First-principles data

r2SCAN run on orthorhombic KGeON in #29, 600 K finished: lattice thermal conductivity within one 100 nm grain (a) = 1.8 W/(m K), lattice thermal conductivity within one 100 nm grain (b) = 0.92 W/(m K), lattice thermal conductivity within one 100 nm grain (c) = 2.6 W/(m K)
r2SCAN run on tetragonal magnesium cadmium zinc oxide (Mg6CdZnO8) in #123, 600 K finished: lattice thermal conductivity within one 100 nm grain (a) = 4.1 W/(m K), lattice thermal conductivity within one 100 nm grain (b) = 4.1 W/(m K), lattice thermal conductivity within one 100 nm grain (c) = 2.2 W/(m K)
r²SCAN+U run on monoclinic InV(PO4)2 in #12, 300 K finished: lattice thermal conductivity within one 100 nm grain (a) = 5.0 W/(m K), lattice thermal conductivity within one 100 nm grain (b) = 9.4 W/(m K), lattice thermal conductivity within one 100 nm grain (c) = 5.3 W/(m K)
r²SCAN+U run on rhombohedral magnesium iron palladium oxide (MgFe2PdO6) in #146, 600 K finished: lattice thermal conductivity within one 100 nm grain (a) = 4.2 W/(m K), lattice thermal conductivity within one 100 nm grain (b) = 4.2 W/(m K), lattice thermal conductivity within one 100 nm grain (c) = 4.8 W/(m K)
r²SCAN+U run on orthorhombic zinc iron gallium oxide (ZnFeGaO4) in #74, 300 K finished: lattice thermal conductivity within one 100 nm grain (a) = 8.8 W/(m K), lattice thermal conductivity within one 100 nm grain (b) = 8.6 W/(m K), lattice thermal conductivity within one 100 nm grain (c) = 8.5 W/(m K)
r²SCAN+rVV10 run on monoclinic CrPTeS3 in #12, 600 K finished: lattice thermal conductivity within one 100 nm grain (a) = 2.5 W/(m K), lattice thermal conductivity within one 100 nm grain (b) = 2.0 W/(m K), lattice thermal conductivity within one 100 nm grain (c) = 0.44 W/(m K)
r2SCAN run on Sc2SeO6 in P321, at 600 K finished: lattice thermal conductivity within one 100 nm grain (a) = 2.4 W/(m K), lattice thermal conductivity within one 100 nm grain (b) = 2.4 W/(m K), lattice thermal conductivity within one 100 nm grain (c) = 3.0 W/(m K)
r²SCAN+rVV10 run on monoclinic neodymium ytterbium sulfide (NdYb3S6) in #11, 600 K (remark: metallic, and in good metals electrons carry most of the heat; the lattice part leaves out scattering by electrons, so may be too high) finished: lattice thermal conductivity within one 100 nm grain (a) = 1.2 W/(m K), lattice thermal conductivity within one 100 nm grain (b) = 1.9 W/(m K), lattice thermal conductivity within one 100 nm grain (c) = 0.92 W/(m K)